DFT results

ωB97M-V/SMD//B3LYP-D4 run on the second transition state in the aqueous oxidation of the Si-Ge bond of Si(GeH3)2(OH)-GeH3 (a cluster model of SiGe) by H2O2 with NH3, 3 further explicit waters, etchant at 1 mol/L, its parts already together, multistep oxidation; at this point: Ge-O forms, Si-Ge breaks, O-O breaks and H transfer finished: Si-Ge WBO (bond to leaving group) = 0.61, charge of the central Si in Knizia's intrinsic atomic orbital scheme = 0.90 e, charge of the departing Ge atom in the intrinsic atomic orbital basis = 0.09 e
ωB97M-V/SMD//B3LYP-D4 run on second transition state in the aqueous oxidation of the Si-Ge bond of SiF3-Ge(GeH3)3 (a cluster model of SiGe) by peracetic acid, 3 further explicit waters, etchant at 1 mol/L, multistep oxidation; at this point: Si-O forms finished: Si-Ge WBO (bond to leaving group) = 0.84, charge of the central Si in Knizia's intrinsic atomic orbital scheme = 1.66 e, charge of the departing Ge atom in the intrinsic atomic orbital basis = -0.23 e, Si-O Wiberg bond order (forming bond) = 0.10